First-principles data

Be4Te3Se (space group P-4m2), (001) surface, ending in half a plane of Be over Te, Be, Te, Be and Te, from the bulk band edges by DFT-r2SCAN => ionization energy 5.23 eV
HfZr$_{3}$O(111) surface (space group Pm$\bar{3}$m, cubic), top layer a half-occupied layer of O, then HfZr$_{3}$ by DFT-r2SCAN => work function 4.24 eV
Bi$_{0.75}$Lu$_{0.25}$VO$_{4}$ (space group I4$_{1}$/a, tetragonal), chemically disordered alloy by DFT-r2SCAN => mean separation between nearest-neighbor lutetium and oxygen atoms 2.35 angstrom, mean separation between nearest-neighbor bismuth and oxygen atoms 2.44 angstrom
mazorite (Ba$_{3}$(PO$_{4}$)$_{2}$), vacant Ba site (VBa), 6c site at fractional coordinates (0, 0, 0.21), growth optimized for forming this defect by r²SCAN with HSE06 band edges => formation energy with the Fermi level at midgap -2.00 eV
Sn$_{2}$MoO$_{6}$(101) surface (space group P4$_{2}$/mnm, tetragonal), top layer O, then Sn, O, O and Mo, from the bulk band edges by r²SCAN+U => ionization energy 5.26 eV
Ba$_{2}$LaSbO$_{6}$ (space group R$\bar{3}$, rhombohedral), Ba-on-La antisite defect (BaLa) by r²SCAN with HSE06 band edges => emission FWHM at 300 K for electron capture in charge state 0 0.72 eV
YSnF$_{7}$ (space group P2$_{1}$/c, monoclinic), Mg at the Y position (MgY) by r²SCAN with HSE06 band edges (remark: further charges may be stable) => unpaired-electron count n$_{unp}$ at a net charge of 0 1, unpaired-electron count n$_{unp}$ at a net charge of -1 0.00
ScSbTe$_{3}$ (space group Pnma, orthorhombic), Sb-on-Te antisite defect (SbTe), 4c site at fractional coordinates (0.29, 0.25, 0.21), growth optimized for forming this defect by r²SCAN+rVV10 with HSE06 band edges => formation energy E$_{f}$ of the defect with charge 0 for a Fermi level at the top of the valence band 0.92 eV, formation energy E$_{f}$ of the defect with charge -1 for a Fermi level at the top of the valence band 1.09 eV